Simulation summary

Task: estimate the r2SCANh+D4 result for In_Ga in tetragonal ThGa2 [I41/amd] (+1.6% biaxial strain in the (001) plane, 1/20 doping).
Answer: calculated gap between the highest occupied and lowest unoccupied levels 0.000 eV

Task: estimate the r²SCAN result for neutral Sn_Si (next to 1 Si and 3 Sn) in trigonal SnSi2 [P3m1] (24-atom supercell).
Answer: calculated gap between the highest occupied and lowest unoccupied levels 0.000 eV

Task: estimate the GGA-PBEsol result for Ag substituting for Mg in Mg2Si [Fm-3m] (1 in 32).
Answer: calculated gap between the highest occupied and lowest unoccupied levels 0.000 eV

Task: estimate the HSEsol result for I_S (6-fold site) in a sheet of antimony(III) sulfide (Sb2S3) (-0.5% in-plane biaxial strain, 8.33% I doping).
Answer: calculated gap between the highest occupied and lowest unoccupied levels 0.000 eV